First-principles data

rev-vdW-DF2 gives Al(N(CH3)2)I2 adsorbed on Al-terminated D023-ZrAl3(110) (remark: some starts fell apart, so it may be short-lived) a shortest bond from adsorbate Al to surface Al of 2.75 Å, a shortest bond from adsorbate Al to surface Zr of 2.85 Å, a shortest bond from adsorbate N to surface Al of 2.02 Å, a shortest bond from adsorbate I to surface Al of 3.00 Å, a Al-N bond length within the adsorbate of 2.00 Å and a C-N bond length within the adsorbate of 1.48 Å.